Simulation summary

rhombohedral CaMnF6 [R-3] ((0001) biaxial strain, ε = +1%) was studied in DFT (r2SCAN), where its net spin moment equals 0.4 μ_B/atom.
ZrVI6 [P-31m] (at 8 GPa) was studied in mBEEF (remark: not the ground state), where its net spin moment equals 0.4 μ_B/atom.
rhombohedral NaRhF6 [R-3] (-2.4% (0001) biaxial strain, out-of-plane dimension fixed) was studied in DFT (r2SCAN), where its net spin moment equals 0.2 μ_B/atom.
L12 CrNi3 was studied in DFT-PBEsol, where its net spin moment equals 0.5 μ_B/atom.
Within hybrid DFT (HSE06), rhombohedral Er2BiTe [R-3m] (at the lattice parameters of Y2BiTe) is found to have a net spin moment of 1.5 μ_B/atom.
Within r2SCAN+SOC, tetragonal Ba2VO4 [I4/mmm] is found to have a net spin moment of 0.1 μ_B/atom.
EuAgSF [P4/nmm] was studied in BEEF-vdW, where its net spin moment equals 1.7 μ_B/atom.
AgCuF6 [P312] was studied in WC, where its net spin moment equals 0.0 μ_B/atom.
hexagonal FeCo4Mn [P6/mmm] (ε_[0001] = +2.4%, uniaxial) was studied in OFR2 (remark: doubtful), where its net spin moment equals 0.7 μ_B/atom.
Within DD-RSH-CAM, trigonal KRuF6 [P312] is found to have a net spin moment of 0.4 μ_B/atom.
tetragonal Ag2CdVTe4 [I-42m] (ε_[001] = -0.5%, uniaxial) was studied in DFT (r2SCAN), where its net spin moment equals 0.1 μ_B/atom.
Within DFT (LDA), tetragonal Fe2As [P4/nmm] is found to have a net spin moment of 1.2 μ_B/atom.